Simulation summary

perovskite (SrHfO3)_8 cell with 1 O missing and Y occupying 2 of the Hf positions, lowest-energy configuration found, zero stress, space group Pm
functional: r2SCAN+rVV10
remark: not checked against measurements
fractional contribution of oxygen to the valence band edge: 0.88
fractional contribution of yttrium to the valence band edge: 0.07
fractional contribution of yttrium to the conduction band edge: 0.48
fractional contribution of strontium to the conduction band edge: 0.25
fractional contribution of oxygen to the conduction band edge: 0.23

Hf-substituted perovskite CaTiO3 (4 Hf on Ti sites per 8 formula units), single stress-free SQS cell, P1
functional: r2SCAN+rVV10
remark: not checked against measurements
fractional contribution of oxygen to the valence band edge: 0.94
fractional contribution of titanium to the conduction band edge: 0.84
fractional contribution of oxygen to the conduction band edge: 0.08
fractional contribution of hafnium to the conduction band edge: 0.05

rutile TiO2 with 2 Al for Ti and 1 O vacancy in 16 formula units, lowest arrangement found, (101) film at -2% biaxial strain, space group P1
functional: r2SCAN+rVV10
remark: not checked against measurements; the rutile cell can't hold a distortion that may lower it; for one orientation of the dopants
fractional contribution of oxygen to the valence band edge: 0.98
fractional contribution of titanium to the conduction band edge: 0.95
fractional contribution of oxygen to the conduction band edge: 0.05

anatase TiO2 with 1 Ga for Ti and 1 P for Ti in 16 formula units, lowest arrangement found, stress-free, space group P1
functional: r2SCAN+rVV10
remark: not checked against measurements
fractional contribution of oxygen to the valence band edge: 0.96
fractional contribution of titanium to the conduction band edge: 0.97

Ba-substituted perovskite SrTiO3 (4 Ba on Sr sites per 8 formula units), one quasi-random cell, (001) film at +2% biaxial strain, space group Ama2
functional: r2SCAN+rVV10
remark: not checked against measurements; for one orientation of the dopants
fractional contribution of oxygen to the valence band edge: 0.99
fractional contribution of titanium to the conduction band edge: 0.92
fractional contribution of oxygen to the conduction band edge: 0.07

anatase TiO2 with 2 Ga for Ti and 2 interstitial H in 8 formula units, lowest arrangement found, stress-free, space group P21
functional: r2SCAN+rVV10
remark: not checked against measurements
fractional contribution of oxygen to the valence band edge: 0.97
fractional contribution of titanium to the conduction band edge: 0.98

perovskite SrTiO3, stress-free, space group Cc
functional: r2SCAN+rVV10
remark: not checked against measurements; its symmetry isn't settled
fractional contribution of oxygen to the valence band edge: 0.98
fractional contribution of titanium to the conduction band edge: 0.93

rutile TiO2 with 2 Al for Ti and 1 O vacancy in 16 formula units, lowest arrangement found, (101) film clamped to the lattice of SnO2, space group P1
functional: r2SCAN+rVV10
remark: not checked against measurements; the rutile cell can't hold a distortion that may lower it; for one orientation of the dopants
fractional contribution of oxygen to the valence band edge: 0.96
fractional contribution of titanium to the conduction band edge: 0.93
fractional contribution of oxygen to the conduction band edge: 0.07

rutile TiO2 with 2 Ga for Ti and 1 O vacancy in 8 formula units, lowest arrangement found, (101) film clamped to the lattice of IrO2, space group P1
functional: r2SCAN+rVV10
remark: not checked against measurements; for one orientation of the dopants
fractional contribution of oxygen to the valence band edge: 0.99
fractional contribution of titanium to the conduction band edge: 0.87
fractional contribution of oxygen to the conduction band edge: 0.07
fractional contribution of gallium to the conduction band edge: 0.05

Ruddlesden-Popper Sr2TiO4 with 1 Sr replaced by La and 1 Ti replaced by Sc per 4 formula units, relaxed to zero stress, lowest-energy configuration sampled, SG P1
functional: r2SCAN+rVV10
remark: not checked against measurements
fractional contribution of oxygen to the valence band edge: 0.95
fractional contribution of titanium to the conduction band edge: 0.95

Ca-substituted perovskite SrZrO3 (6 Ca on Sr sites per 8 formula units), single SQS, zero stress, space group P21/m
functional: r2SCAN+rVV10
remark: not checked against measurements
fractional contribution of oxygen to the valence band edge: 0.95
fractional contribution of zirconium to the conduction band edge: 0.85
fractional contribution of oxygen to the conduction band edge: 0.08

BaZrO3 with the perovskite structure, (001) film at +2% biaxial strain, space group Fmmm
functional: r2SCAN+rVV10
remark: not checked against measurements
fractional contribution of oxygen to the valence band edge: 0.99
fractional contribution of zirconium to the conduction band edge: 0.89
fractional contribution of barium to the conduction band edge: 0.07